According to GGA-PBEsol, CaRuC (P4/nmm, no. 129) (at 3 GPa) has a DOS within ~0.2 eV of EF of 0.489 states/eV per atom.
At the HSE level, CoNiGe₂Si₂ (R3m, no. 160) (+3% biaxial strain in the (0001) plane) shows a DOS within ~0.2 eV of EF of 0.165 states/eV per atom.
According to r2SCAN+D3(BJ), VAs₂ (I4/mmm, no. 139) has a DOS within ~0.2 eV of EF of 0.596 states/eV per atom and a mean Fermi velocity ⟨vF⟩ of 5.435 10⁵ m/s.
At the r2SCAN+rVV10 level, Ru₃PtAl₄ (R3̄m, no. 166) shows a DOS within ~0.2 eV of EF of 0.311 states/eV per atom.
At the BLYP level, NbGe (Immm, no. 71) shows a DOS within ~0.2 eV of EF of 0.325 states/eV per atom and a mean Fermi velocity ⟨vF⟩ of 3.259 10⁵ m/s.
According to BLYP, Ba₂ScN₄ (I4/mmm, no. 139) has a DOS within ~0.2 eV of EF of 1.056 states/eV per atom.
At the r²SCAN level, CrRh₃ (Pm3̄m, no. 221) (+2.4% uniaxial strain along [111]) shows a DOS within ~0.2 eV of EF of 1.019 states/eV per atom, a mean Fermi velocity ⟨vF⟩ of 4.925 10⁵ m/s, an electron spin polarization in an energy window around EF of 23.84 %, a largest on-site spin moment of 2.950 Bohr magnetons, a strain energy of 9.888 meV/atom and a uniaxial normal stress (compression negative) of 9.564 GPa.
According to LDA, Ag3Al5 (Cm) (-1% biaxial strain in the (001) plane) has a DOS within ~0.2 eV of EF of 0.258 states/eV per atom.
At the LAK level, L12 Fe₃Pt (Pm3̄m, no. 221) (+1% biaxial strain in the (111) plane, other dimensions held) shows a DOS within ~0.2 eV of EF of 0.852 states/eV per atom, a mean Fermi velocity ⟨vF⟩ of 3.104 10⁵ m/s, an electron spin polarization in an energy window around EF of -79.03 % and a largest on-site spin moment of 3.173 Bohr magnetons. Measurements on unstrained Fe3Pt (ordered fcc, Pm-3m) find an ordered moment of 2.7 μB (for Fe).
According to LDA, ScSbS₂ (C2/c, no. 15) has a DOS within ~0.2 eV of EF of 0.164 states/eV per atom.
At the OFR2 level, ScPt₅Sb (P4/mmm, no. 123) (+3.6% uniaxial strain along [100]) shows a DOS within ~0.2 eV of EF of 0.159 states/eV per atom, a strain energy of 10.96 meV/atom and a uniaxial normal stress (compression negative) of 5.848 GPa.
According to GGA-PBEsol, La₅CoSn (P4/mmm, no. 123) (-3.6% biaxial strain in the (001) plane, other dimensions held) has a DOS within ~0.2 eV of EF of 1.147 states/eV per atom, a strain energy of 29.68 meV/atom and a direction-averaged in-plane stress σip (positive for tension) of -5.025 GPa.
According to r²SCAN, Hf2CSe (P63/mmc) (+1.6% biaxial strain in the (0001) plane) has a DOS within ~0.2 eV of EF of 0.171 states/eV per atom, a strain energy of 8.565 meV/atom and a direction-averaged in-plane stress σip (positive for tension) of 5.359 GPa.
According to LDA, CrMn₂AlB₄ (Pmmm, no. 47) has a DOS within ~0.2 eV of EF of 0.689 states/eV per atom.
According to SOGGA, TaNi₂B₄ (Immm, no. 71) (at 3 GPa) has a DOS within ~0.2 eV of EF of 0.384 states/eV per atom.
At the r²SCAN level, Mg2CuAl (P63/mmc) shows a DOS within ~0.2 eV of EF of 0.279 states/eV per atom.
At the r²SCAN level, NiAgCuAl (Pmmm) (+3% biaxial strain in the (001) plane) shows a DOS within ~0.2 eV of EF of 0.413 states/eV per atom, a mean Fermi velocity ⟨vF⟩ of 6.053 10⁵ m/s and a direction-averaged in-plane stress σip (positive for tension) of 4.942 GPa.
According to GGA-PBEsol, TiMnTe8 (P422) has a DOS within ~0.2 eV of EF of 0.488 states/eV per atom and a largest on-site spin moment of 2.651 Bohr magnetons.
According to HSE, Ru₂Mo₂Si₃Ge (P4mm, no. 99) (on the lattice of Co2Mo2Si3Ge) (remark: doubtful) has a DOS within ~0.2 eV of EF of 0.566 states/eV per atom.
According to GGA-PBEsol, ZrTa₃C₄ (Pm3̄m, no. 221) (on the lattice of Ta3MoC4) has a DOS within ~0.2 eV of EF of 0.271 states/eV per atom.
At the WC level, LuWF₆ (Fm3̄m, no. 225) shows a DOS within ~0.2 eV of EF of 1.638 states/eV per atom.
According to r²SCAN, TiNbInC (P3̄m1, no. 164) (on the lattice of HfNbInC) has a DOS within ~0.2 eV of EF of 0.349 states/eV per atom, a modulus of rigidity (Hill average) of 85.12 GPa, an isotropic Young's modulus in the Voigt–Reuss–Hill (VRH) scheme of 199.8 GPa, a C11 of 231.7 GPa, a C12 of 41.19 GPa and a C13 of 44.46 GPa.
According to r²SCAN, TiNbZn₄ (F4̄3m, no. 216) has a DOS within ~0.2 eV of EF of 1.012 states/eV per atom.
At the GGA-PBEsol level, Sr₂Fe₂BiPN (Cm, no. 8) shows a DOS within ~0.2 eV of EF of 0.602 states/eV per atom, an electron spin polarization in an energy window around EF of -4.51 % and a largest on-site spin moment of 1.351 Bohr magnetons.